Crystal, Case, Theory, Remark, Result
AlEt3 adsorbed on amorphous SiO2 with 4.1 OH per nm², "not dissociated, surface concentration 0.69E14 cm-2", rev-vdW-DF2//r2SCAN+rVV10, "the same calculation in r2SCAN+rVV10 missed its lab check; one small patch, and a learned potential made the glass; counts from the monomer, though the vapour can be largely dimers; the surface is metastable, as it has a lower form; at best metastable, as a reacted form is lower in r2SCAN+rVV10", E_ads (negative for stable adsorption) -1.00 eV
cubic diamond (carbon), "iron interstitial, dopant-favourable growth limit, μ_Fe − μ_Fe(elemental) = 0 eV", r2SCAN with HSE06 band edges, a lower state may be missing; an unsure finite-size correction; not checked against measurements, defect formation energy of the +2 charge state for EF at the valence band edge 13.10 eV
Si(111):H with one H per top Si, "etch step H(g) → H (on the site's own Si), with the surface's Si-Si (the named bond) parted, which frees SiH2(OH)2 (the first reaction of H• near the Si-Si back bond of (*Si)SiH(OH)2), 1.15 nm² supercell", HSE06-D3(BJ)//r2SCAN+rVV10 with a CCSD(T) cluster correction, this method missed its lab check on barriers; another bond may react more easily; its electronic state is in doubt; semilocal DFT tends to lower or remove radicals' barriers, "reverse activation barrier, Ea,rev 1.61 eV"
"a 6-atom Au cluster on Ru(0001), with a full layer of H in fcc hollows", lowest flat-lying form, r2SCAN+rVV10, -, "minimum Au–Au distance within the cluster 2.70 angstrom; nearest-neighbor distance to a surface H atom 2.02 angstrom; overall charge state of the cluster from Bader charge analysis -0.37 e; ms of the cluster (Hirshfeld, net) 0.0 μB; E_adh (vs. isolated cluster at its as-adsorbed geometry, positive if bound) 4.80 eV"